tetragonal Co$_2$B (space group I4/mmm, tetragonal) | PBEsol+DMFT | maximum PM-phase persistent d-shell moment 0.364 μB | max. instantaneous d moment 1.475 μB | quasi-particle mass in units of the bare band mass 1.635
monoclinic Ag$_4$SiGeSe$_2$Te$_4$ (space group Cm, monoclinic) | PBEsol | formation energy referenced to the Cmc21 phases of Ag$_2$GeSeTe$_2$ and Ag$_2$SiSeTe$_2$ -1.154 meV/atom
monoclinic Ba2ThCu2S5 (space group C2/m, monoclinic) | PET-MAD-S 1.6 (machine-learned potential) | E$_{form}$ -1.87 eV per atom
tetragonal AgPt$_8$ (space group I4/mmm, tetragonal), neutral vacancy on the platinum sublattice ($\mathrm{V_{Pt}}$) (next to 10 Pt), 27-atom simulation cell | PBEsol | electronic density of states near the Fermi level (within about 0.4 eV) 1.215 states/eV per atom
tetragonal ordered PuAs$_{0.5}$P$_{0.5}$ (space group P4/mmm, tetragonal) | HSE12s | theoretical E$_g$ 0.00 eV
orthorhombic Ni$_5$PdFe$_4$ (space group Pmmm, orthorhombic) | SevenNet-l3i5 (machine-learned potential) | Voigt–Reuss–Hill shear modulus 65.04 GPa | VRH-averaged elastic modulus E 177.4 GPa | ν$_{VRH}$ 0.363 | v$_L$ (polycrystal) 5.847 km s⁻¹ | S-wave velocity of the polycrystalline material 2.708 km s⁻¹ | θ$_D$^el 400.4 K
tetragonal NbHfAlO$_6$ (space group P4$_2$nm, tetragonal), (100) face, slab thickness = 4.7 Å | HSE06 | average nearest-neighbour interatomic distance 1.837 Å | film thickness measured between the outermost atomic centers 4.488 Å | shortest interatomic distance d$_{min}$ 1.773 Å
monoclinic W$_3$TaN$_4$ (space group C2, monoclinic) | r²SCAN+SOC | E$_{form}$ -0.46 eV per atom